hexagonal AlFe$_{3}$Y$_{2}$ in P6$_{3}$/mmc, hexagonal, neutral vacant Al site (Va$_\text{Al}$), 36-atom simulation cell, with respect to the elemental phases
functional: HSE06 hybrid DFT
remark: doubtful: it includes the strain energy of another functional's geometry
energy of formation: 2.08 eV